DFT results

| formula | symmetry | case | functional | remark | result |
|---|---|---|---|---|---|
| (001)-oriented BiTeS surface | C2/m | film thickness 22.5 Å | r2SCAN | doubtful: it includes the strain energy of another functional's geometry | surface energy 0.20 J/m² |
| intermetallic Ba$_5$Al$_6$ | P$\bar{6}$m2 | Sr at the Ba position (Sr$_\text{Ba}$) (16-fold site), 1 in every 15 substituted | TASK | - | near-Fermi-level density of states (DOS, window half-width ≈ 0.4 eV) 0.587 states/eV per atom |
| Ca2ScMoO6 | C2/m | - | r²SCAN+D3(BJ) | - | near-Fermi-level density of states (DOS, window half-width ≈ 0.4 eV) 0.215 states/eV per atom; spin polarisation near the Fermi level 92.07 %; maximum local spin moment 0.602 μ_B |
| intermetallic HfAgZn | - | (10$\bar{1}$0) surface slab, ~13 Å thick, indexed on the ordered crystal's axes, outermost Ag replaced by Cu | PBEsol | - | near-Fermi-level density of states (DOS, window half-width ≈ 0.2 eV) 0.792 states/eV per atom |
| IrSbTe | P213 | - | SCAN | - | computed bandgap energy 0.77 eV |
| intermetallic Sr$_5$Pd$_2$Sn | Fmmm | neutral Sn on the Pd site (Sn$_\text{Pd}$), cell size N$_{atoms}$ = 32 | r2SCAN | - | near-Fermi-level density of states (DOS, window half-width ≈ 0.4 eV) 0.520 states/eV per atom |
| Ca$_2$Ti$_2$SnO$_8$ (calcium titanium tin oxide) | C2/m | - | HSE06 | - | computed direct band gap 4.791 eV |
| SnGeAs$_4$Te$_8$ | C2/m | - | r²SCAN+rVV10 | - | ρ$_{calc}$ 6.291 g/cc; mean nearest-neighbour distance 2.893 Å; unit cell dimension a 27.03 Å; lattice constant b 4.131 Å; unit-cell edge length c 7.180 Å; conventional-cell β 95.30 deg |
| KVCl$_6$ (potassium vanadium chloride) | F$\bar{4}$3m | - | r²SCAN+D3(BJ)-ATM | - | volume per atom 27.4 A^3/atom |
| Ba2V3O9 | P21 | Ti substituting for V (site 3 of 3), 1 in 6 | AM05 | - | total spin magnetic moment of the cell 1 μ_B; maximum local spin moment 0.922 μ_B |
| beta-Mn-type Mo$_3$Al$_2$C | - | - | LDA | - | near-Fermi-level density of states (DOS, window half-width ≈ 0.4 eV) 0.680 states/eV per atom |
| ZrPdNiSn | F-43m | (110) surface, 9.1 Å film | r2SCAN | - | surface energy 1.42 J/m² |
| intermetallic TiNbCo$_4$ | C2/m | neutral vacancy on the Nb sublattice (V$_\text{Nb}$), cell size N$_{atoms}$ = 36 | HSE06 | - | near-Fermi-level density of states (DOS, window half-width ≈ 0.4 eV) 0.851 states/eV per atom |
| SrPt$_4$B (strontium platinum boride) | P6/mmm | - | r2SCAN | - | unit cell dimension a 5.553 Å; unit-cell edge length c 7.516 Å |
| Sr5Si2As | I4/mcm | neutral Si vacancy, 32-atom cell, from the pure elements | PBEsol | doubtful: it relaxed to a cell whose proportions differ from the given one's by over 8% | E$_{form}$ 2.07 eV |
| (10$\bar{1}$0)-oriented intermetallic Zr$_3$PdAu$_2$Zn$_3$ surface | P$\bar{6}$2m | film thickness 6.4 Å | HISS | - | near-Fermi-level density of states (DOS, window half-width ≈ 0.2 eV) 0.689 states/eV per atom |
| BaGeAs2O8 | C2/m | - | MGGAC | - | computed largest gap near E$_F$ 4.377 eV; computed energy of the lowest unoccupied state relative to the highest occupied state 4.377 eV |
| Gd2CuPtAl8Ge4 | C2/m | - | PBEsol | - | average bond length from Pt to its 8 closest atoms 2.516 Å; average bond length from Cu to its 8 closest atoms 2.478 Å |
| ZrMoS$_4$ (zirconium molybdenum sulfide) | P$\bar{3}$m1 | neutral S self-interstitial (S$_\text{i}$), cell size N$_{atoms}$ = 48 | HSE06 | doubtful: the cells may differ in a second way, such as a distortion that only some of them made, so their differences needn't come from the stated change | near-Fermi-level density of states (DOS, window half-width ≈ 0.4 eV) 0.195 states/eV per atom |
| Co$_8$ZnCdSi$_6$ (cobalt zinc cadmium silicide) | R3 | - | PBEsol | - | computed bandgap energy 0.00 eV |
| BeZnS2 | Pna21 | Cu substituting for Zn, 1 in 8 | PBEsol | doubtful: the moment doesn't fit the electron count, so bands are partly filled on this k-mesh | computed largest gap near E$_F$ 3.139 eV; computed energy of the lowest unoccupied state relative to the highest occupied state 0.000 eV |
| InSbO$_3$ | R$\bar{3}$ | 2D sheet, number of layers: 3 | PBEsol+D3 | - | ionization potential 5.35 eV |
| SnSCNF | Pnma | neutral vacancy on the Sn sublattice (V$_\text{Sn}$), cell size N$_{atoms}$ = 40 | HSE12+SOC | - | computed largest gap near E$_F$ 2.766 eV; computed energy of the lowest unoccupied state relative to the highest occupied state 0.706 eV |
| (010)-oriented CuSnSbSe$_3$ surface | P2$_1$/m | film thickness 8.0 Å | PBEsol | - | ionization potential 4.90 eV |